First-principles data

formula & symmetry & case & method & result \\
\hline
Li2CaMgBr6 & R3 & - & PET-MAD-S 1.6+D3(BJ) (machine-learned potential) & compression modulus 25 GPa \\
tetragonal Sr3Sc2O6 & I4/mmm, #139 & -1.2% isotropic strain within the (001) plane & SevenNet-l3i5 (machine-learned potential) & V/N 15.2 Å³ per atom \\